{"compound": "RhNbO4(001) slab", "space_group": "P2/c", "system": "film thickness 10.2 Å", "method": "r2SCAN", "electron affinity χ [eV]": 5.52}
{"compound": "WMoS4", "space_group": "Cmm2", "system": "sheet, number of layers: 3", "method": "HSEsol", "electron affinity χ [eV]": 4.11}
{"compound": "InSbGeTe4", "space_group": "R3m", "system": "sheet, 1-layer", "method": "r2SCAN", "remark": "doubtful", "electron affinity χ [eV]": 4.93}
{"compound": "LaH2I", "space_group": "P-3m1", "system": "sheet, 1 layer", "method": "N12-SX", "electron affinity χ [eV]": 3.17}